Calculated properties

thiophene adsorbed on bare Co(0001), coverage 1.19 per nm², intact / r2SCAN+rVV10 (remark: at best metastable, as a reacted form is lower in r2SCAN+rVV10) / shortest C(adsorbate)-Co(surface) bond length 1.99 Å / shortest S(adsorbate)-Co(surface) bond length 2.25 Å / largest Δr(S–C) upon adsorption 0.082 Å / largest C-C bond length change upon adsorption 0.070 Å